At the RPBE//rev-vdW-DF2 level, the reaction CH3CH2I* → CH2CH2I* + H* on Ru(0001) precovered with 1.3 hfac per nm² (1.59 nm² cell, hfac: hexafluoroacetylacetonate) (remark: a reactant or product has no intact minimum; further bonds break past the saddle) shows an energy barrier for the surface reaction from the adsorbed initial state of 0.26 eV.